Computed values

Ac1 K1 Se4 Sn2 (I4/mmm) by TASK -> direction-averaged hole mass m_h (harmonic mean) 0.105 m0
Be1 Cd3 Se1 Te3 (Pmm2) by PBEsol+D3 -> direction-averaged hole mass m_h (harmonic mean) 0.187 m0
Br1 Ga1 S1 (C2/m) by vdW-DF-C09 -> direction-averaged hole mass m_h (harmonic mean) 0.719 m0
Al1 Mg1 Rh1 Ti1 (F-43m) by mTASK -> direction-averaged hole mass m_h (harmonic mean) 0.892 m0
Br1 Cl3 Cs1 Li2 Rb1 (Cm) by rSCAN (remark: doubtful) -> direction-averaged hole mass m_h (harmonic mean) 2.120 m0
S10 Sn3 Zr2 (P-3m1) by rVV10 -> direction-averaged hole mass m_h (harmonic mean) 0.722 m0, arithmetic mean of the Voigt and Reuss shear moduli 22.06 GPa, VRH Young's modulus 55.33 GPa, C11 122.4 GPa, C12 31.12 GPa
H6 Rh1 Y1 (R-3m) by DFT-PBEsol -> direction-averaged hole mass m_h (harmonic mean) 0.224 m0
O8 P1 Sr3 V1 (R3m) by DFT-PBEsol -> direction-averaged hole mass m_h (harmonic mean) 2.356 m0, arithmetic mean of the Voigt and Reuss shear moduli 38.47 GPa, VRH Young's modulus 101.3 GPa, C11 130.3 GPa, C12 62.71 GPa
O6 Pb1 Te1 Ti1 (P312) by DFT-PBEsol -> direction-averaged hole mass m_h (harmonic mean) 0.638 m0, arithmetic mean of the Voigt and Reuss shear moduli 43.01 GPa, VRH Young's modulus 113.0 GPa, C11 218.2 GPa, C12 114.1 GPa
Cu1 Sc1 Te2 (R3m) by MVS -> direction-averaged hole mass m_h (harmonic mean) 0.625 m0
O4 Pb2 Si1 (I4/mmm) by DFT-PBEsol -> direction-averaged hole mass m_h (harmonic mean) 0.802 m0
Br4 Na2 Pb1 (Cmmm) by DFT-PBEsol -> direction-averaged hole mass m_h (harmonic mean) 1.282 m0, arithmetic mean of the Voigt and Reuss shear moduli 7.55 GPa, VRH Young's modulus 18.93 GPa, ν_H 0.254, longitudinal sound velocity v_l (polycrystalline) 2.284 km s⁻¹